Calculations on a sheet of YNbSe4 (space group P2/m) (1 layer) with vdW-DF (remark: doubtful: it includes the strain energy of another functional's geometry) yield an energy of formation of -1.11 eV/atom. Calculations on a neutral Ni-on-Fe antisite in FeNiB (space group Ima2) (24-atom cell, from the pure elements) with DFT-PBEsol yield a defect formation energy of -0.10 eV. With DFT-PBE, we obtain for substitutional cadmium on the copper site (site 2 of 2) in monoclinic Cu₃TeS₃Cl (space group Cm) (8.33% Cd doping, -1.6% biaxial strain in the (10-10) plane) a lattice constant a of 7.947 Å, a lattice constant b of 7.319 Å, a lattice constant c of 5.752 Å, a mean distance from the doped site to its 4 nearest neighbours of 2.564 Å and a change in volume per atom of 2.910 %. Calculations on tetragonal WGeSi (space group I4mm) with DFT-r2SCAN yield a density of states within about 0.2 eV of the Fermi level of 0.106 states/eV per atom. With PBE+D3(BJ), we obtain for a 2D sheet of monoclinic In₆Se₅S (space group Cm) (2L) a hole mass (harmonic mean over directions) of 2.223 m_e. With MACE-MPA-0 (machine-learned potential), we obtain for tetragonal MnGaSn (space group P4/nmm) a shear modulus (Hill average) of 36.93 GPa, a Young's modulus (Hill average) of 91.03 GPa, an elastic constant C11 of 102.1 GPa, an elastic constant C12 of 28.81 GPa, an elastic constant C13 of 33.56 GPa and an elastic constant C33 of 116.4 GPa. Calculations on orthorhombic Y₃Se₂S (space group Immm) with DFT-PBEsol yield a density of 5.703 g/cm³, a mean distance to the nearest neighbour of 2.748 Å, a lattice constant a of 3.948 Å, a lattice constant b of 5.601 Å, a lattice constant c of 12.03 Å and a mean distance from S to its 6 nearest neighbours of 2.727 Å. With r2SCAN+rVV10, we obtain for a neutral Al vacancy (next to 10 Al and 2 Mo) in MoAl5 (space group R-3c) (48-atom cell, Mo-rich) (remark: doubtful) a defect formation energy of 0.89 eV. Calculations on substitutional phosphorus on the sulfur site in monoclinic NbSnS₂Se₂ (space group P2/m) (1 of 8 replaced) with r2SCAN+rVV10 yield a density of states within about 0.4 eV of the Fermi level of 0.306 states/eV per atom. Calculations on substitutional fluorine on the oxygen site (next to 2 Ru and 1 W) in orthorhombic WRuO₄ (space group Cmmm) (-2% (010) epitaxial strain ({110} in tetragonal indexing), dopant fraction 1/16) with DFT-PBEsol yield a density of states within about 0.4 eV of the Fermi level of 0.447 states/eV per atom. Calculations on a 2D sheet of 3R-MoSSe (3L) with PBE+D3(BJ) (remark: doubtful) yield an ionization energy of 3.93 eV. Experiment gives Cu (Fm-3m) a mean surface energy of 1.65 J/m². Calculations on the cubic copper(0 0 1) surface (space group Fm-3m) (7.1 Å thin film) with MACE-MPA-0 (machine-learned potential) yield a surface energy of 1.41 J/m2. Calculations on a neutral lithium interstitial defect in orthorhombic Sb₂SSeI₂ (space group Pmn2₁) (pure-element reservoirs, 24-atom supercell) with TPSS (remark: doubtful: it includes the strain energy of another functional's geometry) yield a defect formation energy of -0.66 eV. Calculations on substitutional niobium on the molybdenum site (site 1 of 3) in hexagonal TiMoN₂ (space group P-6) (doped with 11.1% niobium) with DFT-r2SCAN yield a lattice constant a of 5.082 Å, a lattice constant c of 5.679 Å, a mean distance from the doped site to its 6 nearest neighbours of 2.149 Å and a change in volume per atom of 0.448 %. With PBE+D3(BJ), we obtain for substitutional arsenic on the selenium site in trigonal ordered NbS₁.₅Se₀.₅ (space group P3m1) (1 of 4 replaced) a density of states within about 0.4 eV of the Fermi level of 0.700 states/eV per atom. With DFT (LDA), we obtain for the orthorhombic ordered Sc₀.₆Al₀.₄N(0 1 0) surface (space group Immm) (6.6 Å thin film) an ionization energy of 4.33 eV.